Calculations on EuCa3Zn2 intermetallic [P4mm] with r2SCAN meta-GGA yield a vt (polycrystal) of 2.205 km/s and an elastic-constant Debye temperature TD of 231.9 K. With PET-OMat-S (machine-learned potential), we obtain for Sc4Te7Se [Cm] a vt (polycrystal) of 1.982 km/s and an elastic-constant Debye temperature TD of 220.4 K. With SevenNet-l3i5 (machine-learned potential), we obtain for the lanthanum lutetium yttrium oxide LaLuY2O6 [Pm] a vt (polycrystal) of 2.416 km/s and an elastic-constant Debye temperature TD of 333.3 K. With GGA-PBEsol, we obtain for the barium gallium telluride BaGa2Te4 [Cccm] a vt (polycrystal) of 1.590 km/s and an elastic-constant Debye temperature TD of 162.4 K. Calculations on Mg2SnPbS2Se2 [Cm] with PET-OMAD-S+D3(BJ) (machine-learned potential) yield a vt (polycrystal) of 2.348 km/s and an elastic-constant Debye temperature TD of 280.2 K. Calculations on Sc2InYN4 [P2/m] with GGA-PBEsol yield a vt (polycrystal) of 4.612 km/s and an elastic-constant Debye temperature TD of 658.8 K. Calculations on In4P2AsSb [I-4] with r2SCAN meta-GGA yield a vt (polycrystal) of 2.384 km/s and an elastic-constant Debye temperature TD of 258.8 K. With GGA-PBEsol, we obtain for BaSiTe3 [P-1] a vt (polycrystal) of 1.344 km/s and an elastic-constant Debye temperature TD of 136.4 K. With GGA-PBEsol, we obtain for AuCu3O2 [P2] a vt (polycrystal) of 0.804 km/s and an elastic-constant Debye temperature TD of 114.5 K. Calculations on YCd2PO6 [R-3] with GGA-PBEsol yield a vt (polycrystal) of 3.510 km/s and an elastic-constant Debye temperature TD of 523.7 K. Calculations on the titanium zirconium germanide TiZrGe [Pmm2] with GGA-PBEsol yield a vt (polycrystal) of 2.891 km/s and an elastic-constant Debye temperature TD of 368.7 K. Calculations on the sodium lanthanum ruthenium oxide NaLa2RuO6 [C2/m] with GGA-PBEsol (remark: not the ground state) yield a vt (polycrystal) of 2.132 km/s and an elastic-constant Debye temperature TD of 304.0 K. Calculations on TaMoNiPt intermetallic [Pmmm] with GGA-PBEsol yield a vt (polycrystal) of 2.749 km/s and an elastic-constant Debye temperature TD of 376.2 K. Calculations on In3AlN2SbP [Cm] with r2SCAN meta-GGA yield a vt (polycrystal) of 2.437 km/s and an elastic-constant Debye temperature TD of 296.0 K. Calculations on the barium niobium tin oxide Ba2NbSnO6 [Fm-3m] with BEEF-vdW yield a vt (polycrystal) of 3.179 km/s and an elastic-constant Debye temperature TD of 423.1 K. Calculations on ZnAlGaSe2STe [P1] with GGA-PBEsol yield a vt (polycrystal) of 2.287 km/s and an elastic-constant Debye temperature TD of 260.8 K.